First-principles data

According to SevenNet-l3i5 (machine-learned potential), CsKLi2Cd2O4 [Cm] has a transverse speed of sound in a polycrystal of 1.831 km/s and an elastic Debye temperature of 236.3 K.

At the HSEsol level, a sheet of HfTi2Te6 shows a calculated gap between filled and empty levels of 0.000 eV.

At the BEEF-vdW level, MgRuNiGa (110) [F-43m] (slab thickness = 6.3 Å) shows a work function of 4.52 eV.

According to r²SCAN, AgAlSnSe4 [Imma] (remark: doubtful: the gap is so narrow that the bands may be inverted) has an electron effective mass of 0.10 m_e.